{"compound": "8-cation-layer rutile (P42/mnm) TiO2(110) slab in vacuum", "system": "bare surfaces", "method": "one-shot HSE06 on r2SCAN+rVV10 orbitals and geometries", "remark": "this method missed its lab check; the k-mesh can miss a band edge", "ionisation energy from the bulk band edge (mean of both faces) [eV]": 8.16}
{"compound": "free-standing ZrO2 slab (parent phase: polar orthorhombic Pca21, orientation: (100), cation layers: 6)", "system": "c as polar axis, peroxo groups on both surfaces from 1 additional O per 26 Å² on each", "method": "one-shot HSE06 on r2SCAN+rVV10 orbitals and geometries", "remark": "not checked against measurements; it may have no barrier to the lower form; only metastable; the k-mesh can miss a band edge", "ionization energy averaged over both surfaces [eV]": 8.19, "E_vac − E_CBM averaged over both faces [eV]": 2.78, "calculated energy band gap (counting any surface states) [eV]": 5.41}